DFT results

* ScZr4Se8 (R-3m, no. 166), neutral C interstitial, 26-atom cell, μi = μi(pure element): r2SCAN+SOC (remark: doubtful: it includes the strain energy of another functional's geometry) formation energy E_f 2.17 eV
* Co2NiCu5 (Pmm2, no. 25): DFT (r2SCAN) density of states within about 0.4 eV of the Fermi energy 0.619 states/eV per atom, degree of spin polarisation around EF -35.61 %, maximum local spin moment 1.919 μ_B
* hexagonal tantalum diboride, Sb on the Ta site, 6.25% Sb doping: DFT (r2SCAN) lattice constant a 3.094 Å, c 3.365 Å, average distance from the dopant site to its 12 nearest neighbors 2.496 Å, change in average atomic volume 2.006 %
* (010)-oriented Ga3AlSeTe5 surface (Cm, no. 8), film 4.1 angstroms in thickness: HISS electron affinity 3.62 eV
* (110)-oriented FeCo4Al3 surface (P4/mmm, no. 123), film 4.0 angstroms in thickness: DFT (r2SCAN) calculated electronic band gap 0.00 eV
* wurtzite BP (P63mc), Sb substituting for B, 1 in 36: DFT (r2SCAN) (remark: doubtful) ΔE_sub 6.99 eV
* Ca2RhGeSn (C2/m, no. 12): DFT (r2SCAN) lattice constant a 11.22 Å, b 4.421 Å, c 10.85 Å
* CrSeI (P2_1/m, no. 11), two-dimensional crystal, 1-layer: r2SCAN+SOC net magnetization 1.00 μB per atom
* MgPdGa (P-62m), (10-10) surface, 14.9 Å film: SOGGA density of states within about 0.2 eV of the Fermi energy 0.363 states/eV per atom
* V2Pt9Ag (P4/mmm, no. 123), Ni on the Pt site (site 1 of 4), 1 in every 18 substituted: DFT-PBEsol ΔE_sub 0.28 eV
* Al2AsBi (I-42d), (110) surface, 4.3 Å film: rev-vdW-DF2 (remark: doubtful: it includes the strain energy of another functional's geometry) specific surface energy 0.56 J/m^2
* GaAl2N2P (P1, no. 1), Sc on the Al site (site 3 of 4), 1 in every 8 substituted: PET-MAD-S 1.6 (machine-learned potential) ΔE_sub -1.43 eV